Q: What does r2SCAN+rVV10 give for GaCa2SrN (No. 123)?
A: The Sr 4d projected DOS at the Fermi level (states/eV per Sr atom) is 0.38, the Ca 3d projected DOS at the Fermi level (states/eV per Ca atom) is 0.22, the Ga 4s projected DOS at the Fermi level (states/eV per Ga atom) is 0.016, the Ga 4p projected DOS at the Fermi level (states/eV per Ga atom) is 1.08 and the N 2p projected DOS at the Fermi level (states/eV per N atom) is 0.14.

Task: estimate the r2SCAN+rVV10 result for LaTlTeSe (No. 160).
Answer: mean atomic volume 34.4 Å³/atom

Task: estimate the DFT-r2SCAN result for In2Sr2Ba2N (No. 141).
Answer: net magnetization 0.032 T and P(EF) -61 %

Task: estimate the DFT-r2SCAN result for TlGeF5 (No. 15).
Answer: 4p-projected electron count per Ge site in the occupied bands 0.7, mean energy of the filled germanium 4p states measured from the valence band edge -5.11 eV, 2p-projected electron count per F site in the occupied bands 5.6 and mean energy of the filled fluorine 2p states measured from the valence band edge -3.07 eV

Q: What does r2SCAN+rVV10 give for Ta2CrS6 (No. 12)?
A: The nearest-neighbour bond length d(Cr–S) is 2.34 Å and the nearest-neighbour bond length d(Ta–S) is 2.47 Å.

Task: estimate the DFT-HSE06 result for V3SnBr8 (No. 166).
Answer: calculated energy band gap 3.21 eV

Q: What does DFT-r2SCAN give for Li3CuAl2O6 (C2/m)?
A: The Néel point is 26 K, the mean-field ordering temperature is 35 K, the Curie–Weiss temperature is 17 K, the magnon bandwidth W is 12 meV, the fastest spin-wave speed is 2.6 km/s and the minimum spin-wave velocity is 1.3 km/s.

Task: estimate the DFT-r2SCAN result for AuCa2Ge2 (No. 12).
Answer: density of electronic states at εF 0.29 per eV per atom

Task: estimate the DFT-r2SCAN result for Ba4Ga2Al3 (C2/m).
Answer: stiffness coefficient c44 14.2 GPa, stiffness coefficient c55 17.1 GPa, stiffness coefficient c66 20.7 GPa, stiffness coefficient c15 -1.6 GPa, stiffness coefficient c25 -1.9 GPa and stiffness coefficient c35 4.6 GPa

Q: What does DFT-r2SCAN give for Ta3AsS3 (No. 176)?
A: The stiffness coefficient c11 is 155 GPa, the stiffness coefficient c12 is 51.7 GPa, the stiffness coefficient c13 is 89.8 GPa, the stiffness coefficient c33 is 195 GPa and the stiffness coefficient c44 is 76.7 GPa.

Q: What does r2SCAN+rVV10 shifted to the HSE06 gap give for Rb4K3O2I3 (Immm)?
A: The calculated absorption onset relative to the band gap is 0.35 eV, the threshold energy for direct absorption of 10 per micrometer is 4.92 eV, the direct absorption coefficient at 589 nm is 0.19 per μm and the η_max of an ideal 0.5 μm thick solar cell (direct transitions only) is 12.6 %.

Task: estimate the DFT-r2SCAN result for Rh2Mg2Ge (No. 71).
Answer: CIELAB lightness L* 74, CIE a* 3, colour coordinate b* 1 and C* (CIELAB color) 3

Task: estimate the DFT-r2SCAN result for NiCr2Te4 (Fd-3m).
Answer: calculated Eg (with SOC) 0.00 eV

Q: What does DFT-r2SCAN give for orthorhombic perovskite sodium magnesium hydride?
A: The bulk modulus B0 is 41 GPa.

Task: estimate the DFT-r2SCAN result for AgCuSr4N2 (No. 38).
Answer: absorption cross section per unit volume of a small sphere in water from 400 to 700 nm 28 μm²/μm³ and absorption cross section per unit volume of a small sphere in water from 700 to 1350 nm 4.5 μm²/μm³

Q: What does r2SCAN+rVV10 give for HgTl2Br2 (No. 11)?
A: The avg. Bader charge (Tl) is 0.63 e, the avg. Bader charge (Hg) is 0.00 e and the avg. Bader charge (Br) is -0.63 e.